Calculated properties

## reaction MoH2Cp2* → MoH2(Cp)* + (Cp)* on Mo(110) precovered with 11.4 O per nm², 1.75 nm² cell
optB88-vdW//rev-vdW-DF2 results
remark: the same calculation in rev-vdW-DF2 missed its lab check on clean surfaces' barriers; the layer has a lower arrangement that the search missed; the barrier may be far too high, as the path may not begin at the reactant's lowest pose; the clean surface was searched harder than the layer; it binds differently on the clean surface
coverage-induced shift of the transition-state energy from its clean-surface value, both relative to the gas phase: 4.06 eV

## reaction Ru(acac)2(CO)2* → Ru(acac)2(CO)* + CO* on Ru(0001) precovered with 1.9 acac per nm², 1.59 nm² cell, acac: acetylacetonate
RPBE//rev-vdW-DF2 results
remark: the saddle has no imaginary mode on a rigid slab; it binds differently on the clean surface
coverage-induced shift of the transition-state energy from its clean-surface value, both relative to the gas phase: 2.07 eV